hydroxyl-covered monoclinic HfO2(-111) with OH densities of 2.3 nm⁻² (terminal) and 2.3 nm⁻² (bridging), surface Hf atom (bonded to 7 O; 1.6 Å below the adsorbate-free surface's top heavy atom) beside intact adsorbed CO, adsorbate coverage of 0.76 per nm² by r2SCAN ΔSCF on r2SCAN+rVV10 geometries (remark: its lab check passed, but had no case like this; less sure for a transition metal in a compound) -> core-level Hf 4f7/2 binding-energy shift (relative to the substrate's own line) 0.32 eV, initial-state part of the Hf 4f7/2 shift (relative to the substrate's own line) 0.19 eV, final-state (screening) part of the Hf 4f7/2 shift (relative to the substrate's own line) 0.13 eV
non-crystalline Ga2O3, Ga atom (bonded to 5 O at 1.87 to 2.04 Å), quenched structure 4, no defects by HSE06 on r2SCAN geometries (remark: such values missed their lab check; a learned potential made the glass) -> quadrupole coupling C_Q of ⁷¹Ga 8.6 MHz
cubic In2O3 (space group Ia-3) in which Ge replaces 3.12% of the In atoms (9.5×10²⁰ cm⁻³), r2SCAN cell dimensions of the dopant-free crystal, periodic neutral dopants on 6-coordinate sites with O ligands, local point group -3, spin-orbit effects excluded by LAK on r2SCAN geometries (remark: the same calculation in HSE06 missed its lab check; another form is close in energy, and other methods may prefer it) -> computed change in the band gap (undoped host with as many electrons in jellium) -0.006 eV, rise of the absorption edge (undoped host with as many electrons in jellium) 1.180 eV, optical effective mass (undoped host with as many electrons in jellium) 0.392 m_e, unscreened plasma energy (undoped host with as many electrons in jellium) 1.83 eV
a-In–Ga–Zn–O with cation ratio In:Ga:Zn = 4:1:1, H atom (neighbours Zn at 1.99 Å (which has 4 O), In at 2.21 Å (4 O); nearest O at 2.35 and 2.38 Å) with the most spin in its sphere at interstitial H (charge 0; as H on metal; nearest metals Zn at 2.0 Å, In at 2.2 Å, Zn at 2.6 Å, In at 2.8 Å and In at 3.1 Å) by r²SCAN (remark: a learned potential made the glass; the structure isn't a minimum in HSE06; this form is never the stable one in HSE06) -> isotropic ¹H hyperfine coupling 1063 MHz, principal ¹H hyperfine value (smallest in size) 1061 MHz, principal ¹H hyperfine value (middle in size) 1062 MHz, principal ¹H hyperfine value (largest in size) 1066 MHz
metal–insulator–metal stack of a-HfO2 between W(110) electrodes, with 6.2 more O atoms per nm², interface #2 by LAK (remark: one small model of the interface; the same calculation in HSE06 failed its lab check on electron barriers) -> hole barrier from the Fermi level to the oxide's VBM 3.56 eV
gaseous FeOBr⁺, quintet, cation of: bromooxoiron by ωB97X-D3(BJ) -> Fe-O distance 1.559 Å, Fe-Br distance 2.161 Å, Br-Fe-O angle 107 degrees
Mn at the Σ3 (111)[1-10] symmetric tilt grain boundary in bcc Mo, dopant on Mo site, 2.91 dopant atoms/nm² by r2SCAN + Landauer transport (remark: this method missed its lab check on pure metals' clean boundaries; what a magnetic solute adds depends strongly on the functional; the functionals differ on the solute's moment; may not be converged) -> specific resistance added to the clean boundary's 0.041 fΩ m², specific resistance 0.827 fΩ m², mean electron reflection probability 50.0 %, Landauer conductance per area 0.6047 ×10¹⁵ S/m²
amorphous In-Zn oxide (In:Zn = 1:3), O atom (bonded to 4 Zn at 1.98 to 2.09 Å), defect-free, quenched sample 1 by r²SCAN (remark: such values missed their lab check; a learned potential made the glass; the sign means little, as η is near 1) -> quadrupole coupling C_Q of ¹⁷O -1.65 MHz, field-gradient asymmetry η 0.94
NH2/NH-terminated amorphous Si3N4 (4.3 NH2/nm², 4.3 NH/nm²), inhibitor layer of 2,2,6,6-tetramethyl-3,5-heptanedione (enol) (bound by Hthd + NH2* → C11H19O2* + NH3), 1.16 nm² slab cell, inhibitor loading 0.9 molecules/nm² by r2SCAN+rVV10 (remark: one patch of a glass that a learned potential made; the slab has a lower form; this layer may not form) -> fraction of the surface covered by the molecules' van der Waals spheres 0.47, diameter of the widest opening 5.2 Å, mean height of the molecules' top atoms above the surface 4.8 Å
intermetallic Hf2Hg [I4/mmm, no. 139], geometry optimized at the r²SCAN level by r2SCAN + Boltzmann transport with a constant mean free path (remark: this method missed its lab check; the lattice has imaginary phonons at 295 K in one or more functionals; the mean Hall coefficient's sign depends on the scattering that is assumed) -> ordinary weak-field Hall coefficient at 295 K (negative if electron-like) (field along a) 1.04 ×10⁻¹⁰ m³/C, ordinary weak-field Hall coefficient at 295 K (negative if electron-like) (field along c) -0.097 ×10⁻¹⁰ m³/C, ordinary weak-field Hall coefficient at 295 K (negative if electron-like) (averaged over directions) 0.662 ×10⁻¹⁰ m³/C
zincblende AlN with 16.7% Yb cation substitution, 0 GPa, Al40Yb8N48 quasirandom supercell, single configuration by GGA-PBEsol (remark: not checked against measurements) -> energy relative to the wurtzite phase 73.5 meV per formula unit
α-cristobalite SiO2(101) surface with 4.9 single silanol groups per nm², C atom (in C6H16HfN2; bonded to 3 H and C; one of 2 alike) of the adsorbed product of the step O-Hf(NEtMe)3* + H → O-Hf(NEtMe)2* + HNEtMe (earlier: Hf(NEtMe)4 binds at O-H and loses NEtMe as HNEtMe), adsorbate coverage of 0.61 per nm² by r2SCAN on r2SCAN+rVV10 geometries (remark: the product may have lower forms) -> Bader charge of C (ground state) -0.02 e, Bader charge of C (with the core hole, counting its charge) -1.10 e, adsorbate's gain of Bader electrons with the core hole (which overstates the charge transfer) 0.09, range of the initial-state C 1s shifts over the like atoms (highest less lowest) 0.09 eV
layered hexagonal (held flat) GaN with compensating vacancies on 2.08% of the cation sites and compensating vacancies on 2.08% of the N sites, fully relaxed Ga47N47 supercell by r2SCAN+rVV10 -> effective coordination number of Ga 3.6, mean bond length of Ga 1.940 Å, effective coordination number of N 3.6, mean bond length of N 1.941 Å
the aqueous cleavage of the Ge-Si bond of GeH2-Si on an edge of a ten-atom cage cut from silicon and capped with H, as on a (100) face, with Si elsewhere (a cluster model of SiGe) by HF, 3 further explicit waters, etchant at 1 mol/L, direct path with no adduct by LC-ωPBE-D3(BJ)/SMD//B3LYP-D4 (remark: this method missed its lab check) -> Gibbs energy of the reactant complex relative to the separated reactants (25 °C) 26.0 kJ/mol, Gibbs energy of the transition state relative to the separated reactants (Ge-F forms, Ge-Si breaks and 4 H transfers, 25 °C) 185.0 kJ/mol, Gibbs energy of the product complex relative to the separated reactants (25 °C) 47.5 kJ/mol
fluorosilicate glass (SiOF) with 7% F (modelled as Si36F8O68), one He atom, at one cell's bottleneck, in a ring of 12 Si and 12 O atoms, centred 2.53 Å from the nearest atom of the undisturbed glass, closest contact He to O 2.60 Å by rev-vdW-DF2 on r2SCAN+rVV10 geometries (remark: not checked against measurements; the glass is a bond-switching model) -> barrier to permeation (highest point of the easiest path through the glass, relative to the free gas) 0.04 eV, barrier to diffusion (highest point of the easiest path through the glass, relative to the lowest site) 0.09 eV
gaseous CuCp(N2), name: (cyclopentadienyl)(dinitrogen)copper by PBE0-D3(BJ)//ωB97X-D3(BJ) (remark: not checked against measurements; the ion is at best metastable) -> adiabatic electron affinity -0.01 eV, anion vertical detachment energy 0.88 eV